gas-phase reaction TeHCl → TeCl + H by PBE0-D3(BJ) -> Te-H bond length to the leaving ligand in the reactant 1.661 Å, overall Wiberg-Mayer bond order between the leaving ligand and the rest of the complex 0.98, relaxed bond force constant k_relaxed for the bond that dissociates 269 N/m, q_Bader(leaving ligand) in the reactant -0.21 e, electronic dissociation energy to frozen fragments 284 kJ mol⁻¹